{"formula": "MgAs4", "sg": "P41212", "xc": "DFT (r2SCAN)", "lattice thermal conductivity along a at 300 K by the Boltzmann equation in r2SCAN [W/(m K)]": 3.26, "lattice thermal conductivity along b at 300 K by the Boltzmann equation in r2SCAN [W/(m K)]": 3.26, "lattice thermal conductivity along c at 300 K by the Boltzmann equation in r2SCAN [W/(m K)]": 2.45, "free path beyond which half of the heat is carried at 300 K by the Boltzmann equation in r2SCAN [nm]": 43.3, "mean lattice thermal conductivity with one isotope of each element at 300 K by the Boltzmann equation in r2SCAN [W/(m K)]": 3.01, "share of the heat-carrying phonons' scattering that is by four-phonon collisions at 300 K by the Boltzmann equation in r2SCAN [%]": 6.7}
{"formula": "tetragonal Y4P3Se", "sg": "I4/mmm", "xc": "DFT (r2SCAN)", "volume [Å³/atom]": 23}
{"formula": "trigonal InGeS3", "sg": "P-31m", "xc": "a fit to the RPA's screening (on r2SCAN's bands)", "inverse range of the screening [Å⁻¹]": 1.26}
{"formula": "cubic Y6In2O", "sg": "Fm-3m", "case": "wavelength: 555, thickness: 200", "xc": "PBEsol, for the best-conducting or the mean polarisation", "remark": "above a zero of ε1 at 0.34 eV that is too damped to count", "energy of the lowest plasmon for the best-conducting or the mean polarisation [eV]": 12.75}
{"formula": "cubic NaO", "sg": "Pm-3m", "measured": "Na2O2 (P-62m): formation enthalpy -510.9 kJ/mol (298 K)", "xc": "DFT (r2SCAN)", "formation energy [eV/atom]": -0.8}
{"formula": "Mg5CuAu6", "sg": "Immm", "xc": "DFT (r2SCAN)", "volume [Å³/atom]": 17}
{"formula": "monoclinic EuGd2Te4", "sg": "P2/m", "xc": "DFT (r2SCAN)", "shear modulus [GPa]": 22, "Young's modulus [GPa]": 54}
{"formula": "hexagonal Ba3As2P", "sg": "P-62m", "case": "temperature: 300", "xc": "hybrid DFT (HSE06)", "lattice thermal conductivity along c at 300 K by the Boltzmann equation in HSE06 [W/(m K)]": 2.36}